DFT results

We ran r2SCAN on InPt2PdBa8 [P2/m, No. 10] and found that its average partial charge on barium by Bader partitioning is 0.95 e, its average partial charge on palladium by Bader partitioning is -1.76 e, its average partial charge on platinum by Bader partitioning is -1.91 e and its average partial charge on indium by Bader partitioning is -2.05 e.
When HfGa2Cl4F2 [C2/m, No. 12] is calculated with r2SCAN+rVV10, the dNN(Hf–F) is 1.99 Å, the dNN(Ga–F) is 2.27 Å and the dNN(Hf–Cl) is 2.46 Å.
We ran r2SCAN on Zr3SiC [Cmcm, No. 63] and found that its average partial charge on zirconium by Bader partitioning is 1.39 e, its average partial charge on silicon by Bader partitioning is -1.94 e and its average partial charge on carbon by Bader partitioning is -2.21 e.
When PtPdNbTa [P4mm, No. 99] is calculated with r2SCAN, the modulus of rigidity (G) is 62.5 GPa, the Young's modulus is 171 GPa, the Poisson's ratio is 0.37, the volumetric mass density is 14.4 g/cc, the hydrostatic bulk modulus is 223 GPa and the universal elastic anisotropy index is 5.7.
We ran r2SCAN+U+rVV10 on CrIn4Cl7 [C2/m, No. 12] and found that its Vzz(Cr) is -3.55 ×10²¹ V/m², its EFG asymmetry (Cr) is 0.27, its Cr quadrupolar coupling constant CQ (absolute value) is 12.9 MHz and its highest-frequency Cr NQR line is 6.52 MHz.
When Y2Be2FeSi2O10 [P21/c] is calculated with r2SCAN+U, the ΘCW is -1.4 K.
We ran r2SCAN+rVV10 on BiN3O9 [P2_1/c, No. 14] and found that its occupation n_6s per Bi atom is 2.0, its centroid of the occupied Bi 6s PDOS (E_VBM = 0) is -8.04 eV, its occupation n_6p per Bi atom is 1.3, its centroid of the occupied Bi 6p PDOS (E_VBM = 0) is -4.79 eV, its occupation n_2p per N atom is 1.8 and its centroid of the occupied N 2p PDOS (E_VBM = 0) is -7.53 eV.
When NpTlGeSe3 [P2_1/m, No. 11] is calculated with r2SCAN+rVV10, the dNN(Ge–Se) is 2.50 Å, the dNN(Np–Se) is 2.89 Å and the dNN(Tl–Se) is 3.14 Å.
When Ag3NaO2 [Ibam, No. 72] is calculated with r2SCAN, the Vzz(Na) is -0.63 ×10²¹ V/m², the EFG asymmetry (Na) is 0.24, the Na quadrupolar coupling constant CQ (absolute value) is 1.59 MHz, the highest-frequency Na NQR line is 0.801 MHz, the Vzz(O) is 3.28 ×10²¹ V/m² and the EFG asymmetry (O) is 0.96.
We ran r2SCAN on Zn3V2Y4C3 [C2/c, No. 15] and found that its average partial charge on yttrium by Bader partitioning is 1.64 e, its average partial charge on vanadium by Bader partitioning is 1.20 e, its average partial charge on zinc by Bader partitioning is -0.99 e and its average partial charge on carbon by Bader partitioning is -1.99 e.
We ran HSE06 on AlGaCaS4 [Cmcm, No. 63] and found that its computed direct band gap is 2.85 eV and its computed band gap including spin-orbit coupling is 2.80 eV.
We ran r2SCAN+U+rVV10 on V2Rb3Cl9 [P6_3/mmc, No. 194] and found that its 300 K effective density of valence-band states NV is 2.1e+20 cm^-3, its ΔE to next VB (same spin) is 0.00 eV and its ΔE to VB top of opposite spin is 1.07 eV.
We ran r2SCAN on LaYMgIn [F-43m] and found that its imaginary part of the dielectric constant due to interband transitions at 3 eV is 14 and its imaginary part of the dielectric constant due to interband transitions at 5 eV is 4.2.
We ran r2SCAN+rVV10 on C10H18MnN2O8 [P2_1/c, No. 14] and found that its effective mass of electrons is 7.20 m_e.
When BaLa2S4 [Cmcm] is calculated with r2SCAN+rVV10, the single-crystal elastic constant C11 is 110 GPa, the single-crystal elastic constant C12 is 42.6 GPa, the single-crystal elastic constant C13 is 35.0 GPa, the single-crystal elastic constant C22 is 88.6 GPa, the single-crystal elastic constant C23 is 49.2 GPa and the single-crystal elastic constant C33 is 78.5 GPa.
We ran r2SCAN on VPN3 [Amm2, No. 38] and found that its volume per atom is 12.3 Å^3/atom.